First-principles data

With WC, we obtain for the cinnabar-type mercury telluride(10-10) surface (t_film = 9.6 Å) an ionization potential (IP) of 4.62 eV. In experiments on HgTe (F-43m), the ionisation energy is 5.5 eV (photoelectric threshold).
With rev-vdW-DF2, we obtain for PTaC2 (R3m, rhombohedral) a density of states N(E) averaged over approximately EF ± 0.2 eV of 0.736 states/eV per atom and an average band velocity magnitude at EF of 2.560 10⁵ m/s.
Calculations on Al2PAs (P3m1) with PBE yield a mean atomic volume of 22.2 Å³ per atom.
Calculations on Cd3HgSTeSe2 (Cm) with PET-OMat-S+D3(BJ) (machine-learned potential) yield an aggregate shear-wave velocity VS of 1.478 km s⁻¹ and a θD from the mean sound velocity of 160.7 K.
With PBE, we obtain for an iron dopant on a silicon site (site 4 of 4) in TiSiC2 (P3m1, trigonal) (substitution level 1/12) (remark: doubtful: the moment doesn't fit the electron count, so bands are partly filled on this k-mesh) a net μ_spin per cell of 2.375 μB and a maximum spin magnetic moment on a single atom of 1.558 μB.
With HSE06@PBE, we obtain for a 2D slab of 1T-SnSSe (1L) (remark: doubtful) a conduction band minimum below the vacuum level of 5.17 eV.
Calculations on the (110) surface plane of cesium potassium oxide (CsKO) (F-43m, cubic) (t_film = 11.7 Å) with HSE06@PBE yield a theoretical E_gap of 2.32 eV.
Calculations on an antimony dopant on a tantalum site in titanium tantalum niobium nitride (TiTaNb2N4) (P3m1, trigonal) (substitution level 1/4) with PBE yield a density of states N(E) averaged over approximately EF ± 0.4 eV of 0.321 states/eV per atom.
With HSE06@PBE, we obtain for the (010) surface plane of cadmium mercury zinc telluride (CdHgZnTe3) (Imm2, orthorhombic) (t_film = 11.4 Å) a theoretical lowest direct band-gap energy E_dir of 1.557 eV.
With LDA, we obtain for the tin dioxide(0001) surface (P3_221, trigonal) (t_film = 10.6 Å) an ionization potential (IP) of 7.61 eV. In experiments on SnO2 (P42/mnm), the ionisation energy is 7.9 eV.
With PET-MAD-S 1.6 (machine-learned potential), we obtain for CdHgSSe (P3m1) (remark: without LO-TO splitting) a highest phonon wavenumber at q = 0 (without LO–TO splitting) of 243 cm-1.
With PBEsol, we obtain for the (100) surface plane of scandium indium oxide (ScInO3) (C2/m, monoclinic) (t_film = 11.5 Å) (remark: doubtful: it includes the strain energy of another functional's geometry) a surface energy per unit area of 1.10 J/m².